Calculated properties

According to DFT (r2SCAN), Li3Ca2USe6 [No. 12] has a one-dimensional r.m.s. amplitude of vibration of lithium atoms at 298 K of 0.204 Å, a one-dimensional r.m.s. amplitude of vibration of calcium atoms at 298 K of 0.110 Å, a one-dimensional r.m.s. amplitude of vibration of uranium atoms at 298 K of 0.089 Å and a one-dimensional r.m.s. amplitude of vibration of selenium atoms at 298 K of 0.106 Å.